Calculated properties

Ba-Mg-Ag compound BaMg2Ag4 in I4/mmm, no. 139, point defect Mg_{Ag}^×, 28-atom simulation cell, with respect to the elemental phases
functional: r2SCAN meta-GGA
E_form: 0.3 eV

Zr-Ir-Pt compound Zr4IrPt in P4/mcc, no. 124, point defect Pt_{i}^×, 24-atom simulation cell, with respect to the elemental phases
functional: HSE06 hybrid DFT
remark: doubtful: it includes the strain energy of another functional's geometry
E_form: 0.0 eV

La-In-Sn compound La12InSn3 in P4/mmm, no. 123, point defect Al_{Sn} (site 1 of 2), 1 of 6 replaced
functional: r2SCAN meta-GGA
substitutional energy: 1.3 eV

Sr3Al3Ge2NbO14 in P321
functional: r2SCAN meta-GGA
E_form: -3.0 eV/atom

1T-TiTe2 in P-3m1, no. 164
functional: HSE06+D3(BJ)
electronic DOS in a window of about ±0.4 eV centered on the Fermi energy: 0.284 states/eV per atom

Zr5TiSn2 in Pm
functional: BEEF-vdW
electronic DOS in a window of about ±0.4 eV centered on the Fermi energy: 1.013 states/eV per atom
energy relative to the composition-weighted average of Ti3Sn and Zr3Sn in their Pmmn forms: 15.87 meV/atom

BiSbAs2 in Pm, no. 6, point defect Sn_{As} (next to 2 Bi and 4 Sb), 1 of 16 replaced
functional: r2SCAN meta-GGA
electronic DOS in a window of about ±0.4 eV centered on the Fermi energy: 0.159 states/eV per atom

Zr2Si (zirconium silicide) in P-62m, no. 189, (10-10)-oriented surface, t_film = 19.0 Å
functional: DFT (PBEsol)
electronic DOS in a window of about ±0.2 eV centered on the Fermi energy: 0.869 states/eV per atom

NbMo3Se4Te4 in P3m1, no. 156, point defect Fe_{Mo} (next to 6 Te), x_Fe = 8.33%
functional: rVV10
cell parameter a: 3.511 Å
c lattice constant: 27.13 Å
⟨d_NN⟩ (dopant site, 6-fold coordination): 2.668 Å
atomic volume change ΔΩ/Ω_0: -0.382 %

Sr4CaS5 (strontium calcium sulfide) in I4/mmm, no. 139, (100)-oriented surface, t_film = 6.3 Å
functional: r2SCAN meta-GGA
surface energy: 1.0 J/m^2

HgP2 in P43212, (001) surface, 9.8 Å film
functional: HISS
calculated energy gap: 2.1 eV

PtAgO2 (platinum silver oxide) in C2/m, no. 12, (010)-oriented surface, t_film = 7.7 Å
functional: HISS
remark: doubtful: it includes the strain energy of another functional's geometry
surface energy: 2.4 J/m^2